Calculated properties

Al2InBNP3 in Cm was studied in LAK (remark: doubtful: it includes the strain energy of another functional's geometry), where its mixing energy relative to Al3BNP3 and In3BNP3 in the Cm structure equals -82.73 meV per atom.